Simulation summary

r2SCAN gives an O atom (bonded to 3 In; 3.78 Å from the defect) at an O vacancy (charge 0; the missing O was bonded to 2 In and 2 Zn; nearest metals Zn at 1.4 Å, Zn at 1.5 Å, In at 2.4 Å, In at 2.6 Å and Zn at 3.6 Å) in amorphous indium gallium zinc oxide with an atomic ratio of In:Ga:Zn = 3:1:1 (remark: such values missed their lab check; a learned potential made the glass) a quadrupole coupling C_Q of ¹⁷O of 6.19 MHz and a field-gradient asymmetry η of 0.18.
LAK on r2SCAN geometries predicts that an O atom (bonded to 3 In at 2.01 to 2.29 Å) in amorphous In-Ga-Zn oxide (In:Ga:Zn = 4:1:1) (defect-free, quenched sample 7) (remark: such values missed their lab check; a learned potential made the glass) has a quadrupole coupling C_Q of ¹⁷O of 4.96 MHz.
HSE06 on r2SCAN geometries gives an O atom (bonded to 3 In and 1 Zn; 2.55 Å from the defect) at an O vacancy holding one H (charge -1; as H on metal; the missing O was bonded to 3 In; nearest metals In at 1.9 Å, In at 2.0 Å, In at 2.7 Å, Zn at 3.0 Å and Zn at 3.1 Å) in amorphous ternary oxide containing indium and zinc in a mole ratio of 2 to 1 (remark: such values missed their lab check; a learned potential made the glass; it may ionize in a larger cell; metals trap two of the electrons, and in HSE06 such forms are almost never as stable as charge +1) a quadrupole coupling C_Q of ¹⁷O of 4.92 MHz.
r2SCAN predicts that an O atom (bonded to 2 In and 2 Ga; 3.97 Å from the defect) at an O vacancy (charge 0; the missing O was bonded to 1 In and 2 Ga; nearest metals Ga at 1.5 Å, In at 2.1 Å, Ga at 2.1 Å, In at 3.0 Å and In at 3.5 Å) in amorphous ternary oxide containing indium and gallium in a mole ratio of 2 to 1 (remark: such values missed their lab check; a learned potential made the glass; the sign means little, as η is near 1) has a quadrupole coupling C_Q of ¹⁷O of 1.67 MHz and a field-gradient asymmetry η of 0.92.